First-principles data

HSE06 + SOC run on Ag2Al2TeSe3 (No. 5), conduction electrons finished: Seebeck coefficient at 900 K (doping 1e+18 per cm³) = -411 μV/K, Seebeck coefficient at 900 K (doping 1e+19 per cm³) = -221 μV/K, Seebeck coefficient at 900 K (doping 1e+20 per cm³) = -78 μV/K
HSE06 + SOC run on PtHg4 (No. 229), conduction electrons finished: Seebeck coefficient at 900 K (doping 1e+18 per cm³) = 41 μV/K, Seebeck coefficient at 900 K (doping 1e+19 per cm³) = 41 μV/K, Seebeck coefficient at 900 K (doping 1e+20 per cm³) = 40 μV/K, Seebeck coefficient at 900 K (doping 1e+21 per cm³) = 6 μV/K
r2SCAN + SOC run on Hg(NH2)Cl (No. 51), conduction electrons finished: Seebeck coefficient at 900 K (doping 1e+18 per cm³) = -569 μV/K, Seebeck coefficient at 900 K (doping 1e+19 per cm³) = -371 μV/K, Seebeck coefficient at 900 K (doping 1e+20 per cm³) = -184 μV/K
r2SCAN + SOC run on KTiPSe5 (C2/m), holes (remark: The undoped crystal's own electrons and holes change the coefficient by 10 μV/K or more up to 10¹⁹ per cm³ at 900 K, and the second set's often at heavier doping and lower temperature too. Those values hang on the gap, and on giving electrons and holes the same relaxation time. r2SCAN usually makes a gap too narrow. HSE06 gives these bands a gap of 1.63 eV) finished: Seebeck coefficient at 900 K (doping 1e+18 per cm³) = 248 μV/K, Seebeck coefficient at 900 K (doping 1e+19 per cm³) = 538 μV/K, Seebeck coefficient at 900 K (doping 1e+20 per cm³) = 358 μV/K, Seebeck coefficient at 900 K (doping 1e+21 per cm³) = 167 μV/K